With GGA-PBEsol, we obtain for rhombohedral Sc2SbAsO6 [R3m, No. 160] (remark: without LO-TO splitting) a highest Γ-point phonon frequency of 744 cm-1.

Calculations on Zr2InN MAX phase (under biaxial strain of +2% in the (11-20) plane) with r²SCAN (remark: without LO-TO splitting) yield a highest Γ-point phonon frequency of 510 cm-1.

Calculations on tetragonal ZrTiAs [I4/mmm, No. 139] with GGA-PBEsol (remark: without LO-TO splitting) yield a highest Γ-point phonon frequency of 352 cm-1.

With HSE, we obtain for tetragonal BaScAu2 [P4/mmm, No. 123] (remark: without LO-TO splitting) a highest Γ-point phonon frequency of 180 cm-1.

With GGA-PBEsol, we obtain for tetragonal ordered Hf0.5Zr0.5TaGe [I4mm, No. 107] (+1% uniaxial deformation along [110]) (remark: without LO-TO splitting) a highest Γ-point phonon frequency of 242 cm-1.

Calculations on La4CuAl [P4/mmm] with GGA-PBEsol (remark: without LO-TO splitting) yield a highest Γ-point phonon frequency of 220 cm-1.

With PET-OMAD-S (machine-learned potential), we obtain for Sc5Al2N7 [R-3m] (remark: without LO-TO splitting) a highest Γ-point phonon frequency of 699 cm-1.

Calculations on rhombohedral InSbO3 [R3m, No. 160] (at p = 1.5 GPa) with GGA-PBEsol (remark: without LO-TO splitting) yield a highest Γ-point phonon frequency of 675 cm-1.

With GGA-PBEsol, we obtain for SbP3 [R3] (remark: without LO-TO splitting) a highest Γ-point phonon frequency of 392 cm-1.

Calculations on tetragonal Ca8AgPd3 [P422, No. 89] with MACE-MPA-0 (machine-learned potential) (remark: without LO-TO splitting) yield a highest Γ-point phonon frequency of 183 cm-1.

Calculations on Pt2Si [I4/mmm] (-2% uniaxial strain along [001]) with HSE (remark: without LO-TO splitting) yield a highest Γ-point phonon frequency of 336 cm-1.

Calculations on monoclinic Ag2CdSnSTe3 [Cm, No. 8] (-1% uniaxial deformation along [010]) with PET-OMat-S (machine-learned potential) (remark: without LO-TO splitting) yield a highest Γ-point phonon frequency of 272 cm-1.